DFT results

silver (Ag) [Fm-3m, No. 225], iridium diffusion by exchange with a vacancy, Ag-site substitutional–vacancy pair, vacancy also on the Ag site by PBEsol on r²SCAN geometries (remark: the same calculation in r2SCAN missed its lab check on differences between solutes) -> intrinsic diffusion activation energy (equilibrium vacancies) 2.50 eV, activation energy for diffusion with a frozen-in vacancy concentration 1.51 eV